{"compound": "GeSe2 (germanium(IV) selenide)", "space_group": "Ibam, #72", "method": "r2SCAN+rVV10", "remark": "without LO-TO splitting", "highest zone-center phonon frequency [cm-1]": 329}
{"compound": "MgZrPd2Sb2", "space_group": "I-42d", "method": "r2SCAN meta-GGA", "remark": "without LO-TO splitting", "highest zone-center phonon frequency [cm-1]": 222}